Simulation summary

According to LAK ΔSCF on r²SCAN geometries, the O atom (of those within 4 Å) whose 1s level changes most at an O vacancy holding one H (charge -1; with two electrons trapped on metals) in a-InGaZnO4 (cooling rate 270 K/ps) (remark: not checked against measurements; a learned potential made the glass; most sites may ionize in a larger cell; some sites aren't minima in HSE06; most sites include a lasting rearrangement of the glass; most sites are probably less stable than at charge +1) has a 1σ of the O 1s CLS (N = 22 sites) of 0.60 eV.
At the LAK ΔSCF on r²SCAN geometries level, the O atom (of those within 4 Å) whose 1s level changes most at an O vacancy (charge +2) in amorphous phase of In-Ga-Zn-O with 2:3:1 cation stoichiometry (remark: not checked against measurements; a learned potential made the glass; some sites include a lasting rearrangement of the glass) shows a 1σ of the O 1s CLS (N = 7 sites) of 0.39 eV.
According to HSE06 ΔSCF on r²SCAN geometries, the O atom (of those within 4 Å) whose 1s level changes most at interstitial H (charge -1) in amorphous In-Ga-Zn oxide (In:Ga:Zn = 5:1:3) (remark: not checked against measurements; a learned potential made the glass; some sites include a lasting rearrangement of the glass; most sites probably have a lower form) has a 1σ of the O 1s CLS (N = 16 sites) of 0.38 eV.
At the r²SCAN ΔSCF level, the O atom (of those within 4 Å) whose 1s level changes most at interstitial H (charge -1) in amorphous In-Ga oxide (In:Ga = 2:1) (remark: not checked against measurements; a learned potential made the glass; some sites include a lasting rearrangement of the glass; most sites probably have a lower form) shows a 1σ of the O 1s CLS (N = 8 sites) of 0.35 eV.
According to r²SCAN ΔSCF, a hydroxyl's O at interstitial H (charge -1; with two electrons trapped on metals) in amorphous phase of In-Ga-Zn-O with 4:1:1 cation stoichiometry (remark: a learned potential made the glass; some sites may ionize in a larger cell; some sites aren't minima in HSE06; some sites include a lasting rearrangement of the glass; most sites are probably less stable than at charge +1) has a 1σ of the O 1s CLS (N = 16 sites) of 0.46 eV.
According to r²SCAN ΔSCF, the O atom (of those within 4 Å) whose 1s level changes most at an O vacancy holding one H (charge +1) in amorphous phase of In-Ga-Zn-O with 10:1:1 cation stoichiometry (remark: not checked against measurements; a learned potential made the glass) has a 1σ of the O 1s CLS (N = 12 sites) of 0.34 eV.
According to LAK ΔSCF on r²SCAN geometries, a hydroxyl's O at interstitial H (charge -1; with two electrons trapped on metals) in amorphous In-Zn mixed oxide with a molar In-to-Zn ratio of 2:1 (remark: a learned potential made the glass; most sites may ionize in a larger cell; some sites aren't minima in HSE06; most sites include a lasting rearrangement of the glass; most sites are probably less stable than at charge +1) has a 1σ of the O 1s CLS (N = 8 sites) of 0.33 eV.
According to r²SCAN ΔSCF, the O atom (of those within 4 Å) whose 1s level changes most at an O vacancy holding one H (charge -1; with two electrons trapped on metals) in amorphous In-Ga mixed oxide with a molar In-to-Ga ratio of 1:2 (remark: not checked against measurements; a learned potential made the glass; some sites may ionize in a larger cell; most sites are probably less stable than at charge +1) has a 1σ of the O 1s CLS (N = 5 sites) of 0.44 eV.